First-principles data

| crystal | case | theory | remark | etch product desorption energy [eV] |
|---|---|---|---|---|
| fluorinated α-Al2O3(0001), with 10.2 F per nm² | reaction Al(HCOO)2* + F* → Al vacancy + AlF(HCOO)2(g) at a top Al atom (originally bonded to 3 F and 3 O), in a rebuilt form of the surface, 1.37 nm² cell | ωB97M-V//r2SCAN+rVV10 | not checked against measurements; the starting site has a lower form; the surface has many rebuilt forms, and lower ones may exist | 5.95 |
| (111) surface of β-PbF₂ | reaction Pb(hfac)* + F* → Pb vacancy + PbF(hfac)(g) at a top Pb atom (originally bonded to 7 F), A = 1.35 nm² per surface cell | ωB97M-V//r2SCAN+rVV10 | not checked against measurements; the vacancy's form may be peculiar to r2SCAN+rVV10 | 3.04 |
| fluorinated m-ZrO₂(1̄11), F areal density 18.0 × 10¹⁴ cm⁻² | reaction Zr(NMe2)3* + F* → Zr vacancy + ZrF(NMe2)3(g) at a top Zr atom (originally bonded to already come out onto the surface, 6.4 Å from its site, and has 6 F), surface: rebuilt, cell area: 1.33 nm² | rev-vdW-DF2//r2SCAN+rVV10 | not checked against measurements; includes a rearrangement of the surface; the surface has many rebuilt forms, and lower ones may exist; the surface is metastable, as it has a lower form | 2.31 |
| fluorinated β-Ga₂O₃(010), θ(F) = 11.6 nm⁻² | reaction Ga(THF)* + 3 F* → Ga vacancy + GaF3(THF)(g) at a top Ga atom (originally bonded to 3 F and 2 O), A = 1.37 nm² per surface cell | rev-vdW-DF2//r2SCAN+rVV10 | not checked against measurements; the surface is metastable, as it has a lower form | 4.27 |
| β-ZrF₄(100) with one added ZrF₄ unit | reaction Zr(CH3)4* → Zr(CH3)4(g) at the added Zr atom (originally bonded to 6 F), A = 1.54 nm² per surface cell | HSE06-D3(BJ)//r2SCAN+rVV10 | not checked against measurements | 1.32 |
| SnF4(001) | reaction Sn(hfac)* + 3 F* → Sn vacancy + SnF3(hfac)(g) at a top Sn atom (originally bonded to 6 F), 1.65 nm² cell | RPBE//r2SCAN+rVV10 | not checked against measurements | 0.59 |
| (101̄4) NiCl₂ surface | reaction Ni(CNCH3)2* + 2 Cl* → Ni vacancy + NiCl2(CNCH3)2(g) at a top Ni atom (originally bonded to 5 Cl), A = 1.44 nm² per surface cell | rev-vdW-DF2//r2SCAN+rVV10 | not checked against measurements; another spin state is close in energy | 1.56 |
| chlorinated m-HfO₂(1̄11) with 9.2 Cl/nm² | reaction Hf(hfac)4* → Hf vacancy + Hf(hfac)4(g) at a top Hf atom (originally bonded to 4 O and 3 Cl), A = 1.31 nm² per surface cell | RPBE//r2SCAN+rVV10 | not checked against measurements; crowded by its periodic images; includes the strain of a crowded layer; may include a rearrangement of the surface | -1.36 |
| CoCl2(10-14) | reaction CoH* + Cl* → Co vacancy + CoHCl(g) at a top Co atom (originally bonded to 5 Cl), 1.49 nm² cell | HSE06-D3(BJ)//r2SCAN+rVV10 | not checked against measurements; a structure isn't fully relaxed; another spin state is close in energy | 2.82 |
| GaF3(01-12) at its sixfold site | reaction Ga* + 3 F* → Ga vacancy + GaF3(g) at a top Ga atom (originally bonded to 6 F), 2.01 nm² cell | HSE06-D3(BJ)//r2SCAN+rVV10 | not checked against measurements | 4.11 |
| fluorinated wurtzite ZnO(101̄0) with 11.9 F/nm² | reaction Zn(CH3CN)2* + 2 F* → Zn vacancy + ZnF2(CH3CN)2(g) at a top Zn atom (originally bonded to 4 F and 1 O), A = 1.34 nm² per surface cell | rev-vdW-DF2//r2SCAN+rVV10 | not checked against measurements; the surface is metastable, as it has a lower form | 2.80 |
| (111) CaF₂ surface | reaction Ca(CH3)* + F* → Ca vacancy + CaF(CH3)(g) at a top Ca atom (originally bonded to 7 F), A = 1.52 nm² per surface cell | RPBE//r2SCAN+rVV10 | not checked against measurements | 4.18 |
| (1̄11) surface of β-ZrF₄ | reaction Zr(Me2amd)* + 3 F* → Zr vacancy + ZrF3(Me2amd)(g) (Me2amd = N,N'-dimethylacetamidinate) at a top Zr atom (originally bonded to 6 F), A = 1.80 nm² per surface cell | HSE06-D3(BJ)//r2SCAN+rVV10 | not checked against measurements | 2.91 |
| α-AlF3(01-12) at its fivefold site | reaction Al(NH2)3* → Al vacancy + Al(NH2)3(g) at a top Al atom (originally bonded to 5 F), 1.92 nm² cell | r2SCAN+rVV10 | not checked against measurements; a state may be metastable | 5.81 |
| (101̄4) MgCl₂ surface | reaction Mg(hfac)* + Cl* → Mg vacancy + MgCl(hfac)(g) at a top Mg atom (originally bonded to 5 Cl), A = 1.56 nm² per surface cell | ωB97M-V//r2SCAN+rVV10 | not checked against measurements | 2.72 |
| (001) CuCl₂ surface | reaction Cu(CO)* + 2 Cl* → Cu vacancy + CuCl2(CO)(g) at a top Cu atom (originally bonded to 4 Cl), A = 1.67 nm² per surface cell | r2SCAN+rVV10 | not checked against measurements; a lower magnetic state may exist; an electron also moves, which the equation doesn't show; its electronic state is in doubt | 2.18 |
| (0001) LaF₃ surface | reaction La(C2H5)3* → La vacancy + La(C2H5)3(g) at a top La atom (originally bonded to 9 F), A = 1.33 nm² per surface cell | ωB97M-V//r2SCAN+rVV10 | not checked against measurements | 4.27 |
| adatom on Mo(110) | reaction Mo(HCOO)* → Mo(HCOO)(g) at the added Mo atom (originally bonded to 4 Mo), A = 1.75 nm² per surface cell | rev-vdW-DF2//r2SCAN+rVV10 | not checked against measurements | 6.86 |
| (011̄2) InF₃ surface | reaction In(CO)* + 3 F* → In vacancy + InF3(CO)(g) at a top In atom (originally bonded to 6 F), A = 1.17 nm² per surface cell | RPBE//r2SCAN+rVV10 | not checked against measurements | 2.96 |
| surface-fluorinated rutile-type SnO₂(110) with an areal F density of 9.3 nm⁻² | reaction Sn(hfac)4* → Sn vacancy + Sn(hfac)4(g) at a top Sn atom (originally bonded to 5 O and 1 F), A = 1.29 nm² per surface cell | rev-vdW-DF2//r2SCAN+rVV10 | not checked against measurements; a state may be metastable; crowded by its periodic images; sensitive to the slab's thickness; the last uptake includes an O atom's return to its site | 1.06 |
| fivefold site on the (100) surface of ScF₃ | reaction ScBr* + 2 F* → Sc vacancy + ScF2Br(g) at a top Sc atom (originally bonded to 5 F), A = 1.62 nm² per surface cell | ωB97M-V//r2SCAN+rVV10 | not checked against measurements; the vacancy's form may be peculiar to r2SCAN+rVV10 | 5.61 |
| HfF₄(100) plus one HfF₄ unit | reaction Hf(TMEDA)* + 4 F* → HfF4(TMEDA)(g) (TMEDA = tetramethylethylenediamine) at the added Hf atom (originally bonded to 6 F), A = 1.52 nm² per surface cell | rev-vdW-DF2//r2SCAN+rVV10 | not checked against measurements | 2.00 |
| fluorinated bixbyite In2O3(111), with 3.4 F per nm² | reaction In(OCH3)3* → In vacancy + In(OCH3)3(g) at a top In atom (originally bonded to 3 O and 3 F), 1.78 nm² cell | RPBE//r2SCAN+rVV10 | not checked against measurements | 3.91 |